DFT results

Al4 Pb1 Pt1 (P4/mmm, no. 123)
functional: DFT-r2SCAN
density of states within about 0.2 eV of the Fermi level: 0.231 states/eV per atom

Li3Ge (Fm-3m)
functional: SCAN+rVV10
density of states within about 0.2 eV of the Fermi level: 0.316 states/eV per atom
mean Fermi velocity: 7.905 10⁵ m/s

As4 Cd1 Cu1 Ge2 (I-4, no. 82), +2.4% biaxial strain in (001), no Poisson relaxation
functional: MS1
remark: doubtful: the average over energy may be far from the value at the Fermi level itself, and can even change the other way
density of states within about 0.2 eV of the Fermi level: 0.488 states/eV per atom

Co7 Fe1 (Fm-3m, no. 225)
functional: LAK
density of states within about 0.2 eV of the Fermi level: 0.647 states/eV per atom
spin polarisation near the Fermi level: -55.92 %
largest spin moment on one atom: 3.047 μB

Ir8 Ta1 (I4/mmm, no. 139)
functional: DFT-PBEsol
density of states within about 0.2 eV of the Fermi level: 0.863 states/eV per atom

Ag3 Pt6 Ru1 (P3m1, no. 156), lattice fixed to that of RuCo6Ag3
functional: DFT-PBEsol
density of states within about 0.2 eV of the Fermi level: 0.879 states/eV per atom

A15 V3Ir (Pm-3n), +1.5% shear strain between [110] and [001]
functional: DFT-PBEsol
remark: doubtful
density of states within about 0.2 eV of the Fermi level: 0.722 states/eV per atom

C1 N3 Nb2 V2 (Cmmm, no. 65)
functional: TPSS
density of states within about 0.2 eV of the Fermi level: 0.571 states/eV per atom

Ni1 Si1 Zr1 (P63mc, no. 186), lattice fixed to that of ZrPdSi
functional: DFT-r2SCAN
density of states within about 0.2 eV of the Fermi level: 0.245 states/eV per atom

Au1 Pd2 Pt1 Zn1 (Cmcm, no. 63)
functional: r2SCAN+SOC
density of states within about 0.2 eV of the Fermi level: 0.572 states/eV per atom

Ag1 Ba2 Pd3 Zn4 (C222, no. 21)
functional: HSE12s
density of states within about 0.2 eV of the Fermi level: 0.420 states/eV per atom

Ga3 Rh4 Zr1 (R-3m, no. 166)
functional: SCAN
density of states within about 0.2 eV of the Fermi level: 0.536 states/eV per atom

Pd4CuAg (C2/m)
functional: DFT-PBEsol
density of states within about 0.2 eV of the Fermi level: 1.328 states/eV per atom

Co1 Mo1 Pt2 (Cmcm, no. 63)
functional: DFT-PBEsol
density of states within about 0.2 eV of the Fermi level: 1.051 states/eV per atom
spin polarisation near the Fermi level: -30.60 %
largest spin moment on one atom: 0.712 μB

As1 Se2 Sn1 (P21/m, no. 11)
functional: DFT-PBEsol
density of states within about 0.2 eV of the Fermi level: 0.207 states/eV per atom

Ga1 Ge1 (F-43m, no. 216), lattice fixed to that of SnGe
functional: rSCAN
density of states within about 0.2 eV of the Fermi level: 0.710 states/eV per atom
mean Fermi velocity: 6.414 10⁵ m/s

cubic perovskite strontium ferrate(IV), +2% isotropic strain within the (111) plane
functional: DFT-r2SCAN
density of states within about 0.2 eV of the Fermi level: 0.149 states/eV per atom
spin polarisation near the Fermi level: 33.19 %
largest spin moment on one atom: 3.418 μB
mean in-plane stress, positive in tension: 6.617 GPa
expt.: unstrained SrFeO3 (cubic perovskite, Pm-3m): ordered moment = 2.7 μB (for Fe, 77 K, stoichiometric, helical order)

Cu1 Pt5 (Cmmm, no. 65), lattice fixed to that of Pt5Au
functional: rVV10
density of states within about 0.2 eV of the Fermi level: 1.117 states/eV per atom

Cd1 Pb1 Se1 Te1 (P4/nmm, no. 129), lattice fixed to that of CdHgSeTe
functional: DFT-r2SCAN
density of states within about 0.2 eV of the Fermi level: 0.182 states/eV per atom

Sc2IrCoGa4 (Amm2), +2% biaxial strain in the (001) plane, other dimensions held
functional: BLYP
density of states within about 0.2 eV of the Fermi level: 0.698 states/eV per atom

Sc1 Se1 Y1 (P4/nmm, no. 129)
functional: SG4
density of states within about 0.2 eV of the Fermi level: 0.797 states/eV per atom
shear modulus (Hill average): 49.24 GPa
Young's modulus (Hill average): 122.5 GPa
elastic constant C11: 125.2 GPa
elastic constant C12: 73.97 GPa
elastic constant C13: 42.81 GPa

aluminium antimonide (R-3m, no. 166), at a pressure of 6 GPa
functional: LDA+SOC
density of states within about 0.2 eV of the Fermi level: 0.497 states/eV per atom
mean Fermi velocity: 14.09 10⁵ m/s

V2Se (P4/nmm), +0.8% uniaxial strain along [001]
functional: rev-vdW-DF2
density of states within about 0.2 eV of the Fermi level: 0.843 states/eV per atom
energy relative to the unstrained cell: 0.242 meV/atom
uniaxial stress, positive in tension: 0.537 GPa

Ta2FeIr3 (Cmmm), on the lattice of V2FeIr3
functional: DFT-PBEsol
density of states within about 0.2 eV of the Fermi level: 0.434 states/eV per atom
shear modulus (Hill average): 223.5 GPa
Young's modulus (Hill average): 582.4 GPa
Poisson's ratio (Hill average): 0.303
longitudinal speed of sound in a polycrystal: 6.113 km/s
transverse speed of sound in a polycrystal: 3.251 km/s

Ga1 Ge1 V1 (P3112, no. 151)
functional: DFT-r2SCAN
density of states within about 0.2 eV of the Fermi level: 0.543 states/eV per atom

B1 Ce1 P1 Ru2 (Cmcm, no. 63)
functional: HISS
density of states within about 0.2 eV of the Fermi level: 0.381 states/eV per atom

Rh4GaGe3 (R3)
functional: DFT-PBEsol
density of states within about 0.2 eV of the Fermi level: 0.608 states/eV per atom

Cu3 P2 Sc1 (P-3m1, no. 164)
functional: r2SCAN-L
density of states within about 0.2 eV of the Fermi level: 0.086 states/eV per atom

ordered AlP0.8Sb0.2 (R3m, no. 160), uniaxial strain ∥ [0001]: +0.75%
functional: DFT-PBEsol
density of states within about 0.2 eV of the Fermi level: 0.065 states/eV per atom
energy relative to the unstrained cell: 0.474 meV/atom
uniaxial stress, positive in tension: 0.974 GPa

Ag2 Cl6 Ir1 (R-3, no. 148)
functional: HISS
density of states within about 0.2 eV of the Fermi level: 0.535 states/eV per atom

Co3 Cu2 Ni2 (R3m, no. 160)
functional: DFT-r2SCAN
density of states within about 0.2 eV of the Fermi level: 0.768 states/eV per atom
spin polarisation near the Fermi level: -65.36 %
largest spin moment on one atom: 1.910 μB

1T-silicon ditelluride
functional: DFT (LDA)
density of states within about 0.2 eV of the Fermi level: 0.469 states/eV per atom
mean Fermi velocity: 5.730 10⁵ m/s